Simulation summary

We ran r²SCAN ΔSCF on r²SCAN+rVV10 geometries on a surface Al atom (bonded to 3 O, and to F of the adsorbate; 0.2 Å above the adsorbate-free surface's top heavy atom) beside reacted SiMe3F (split into C2H6FSi (on Al and O) and CH3 (on Al)) on clean (0001)-oriented α-Al2O3 surface (coverage 0.73 per nm²) (remark: its lab check passed, but had no case like this; its calibration, in a metal, may not carry over; other products may be lower) and found that its binding energy E_b of the aluminum 2p3/2 level with respect to the vacuum level of the surface without adsorbates (calibrated to one measured line) is 78.97 eV.